Simulation summary

With PBE, we obtain for 6H-silicon carbide in P63mc (initialized in form 2 of P63mc) (remark: doubtful: it includes the strain energy of another functional's geometry) a relative energy vs. the R3m polymorph of -0.43 meV per atom.